Simulation summary

r2SCAN predicts that α-V2O5 (shear strain of +2.25% between the [010] and [100] directions) (remark: doubtful: two programs disagree under PBEsol) has a shortest V nearest-neighbour distance of 1.573 Å. HSE06 gives the magnesium vanadium oxide MgV2O6 (C2/m, no. 12) a shortest V nearest-neighbour distance of 1.611 Å and a longest V–X distance (X = first-shell neighbor) of 2.029 Å. r2SCAN gives Ca2VAsO7 (Cm) a shortest V nearest-neighbour distance of 1.687 Å and a longest V–X distance (X = first-shell neighbor) of 1.782 Å.